Calculated properties

| compound | case | functional | remark | thermodynamic charge-state transition energy (+2/0) measured from the valence band top of amorphous In3GaZn2O8 [eV] |
|---|---|---|---|---|
| extra O atom at an interstitial site near the amorphous HfO2/amorphous In3GaZn2O8 interface | interface 1, depth 5.9 Å into a-HfO2, CN(Hf) = 2 and CN(O) = 1 for charge +2, CN(Hf) = 3 for charge -2 | r2SCAN | one site in one model; one charge is only metastable; the glass itself may hold the carrier; includes a wider rearrangement of the stack; the defect moves or rebonds away from this site; not converged with the cell's size; the same calculation in HSE06 missed its lab check | -0.61 |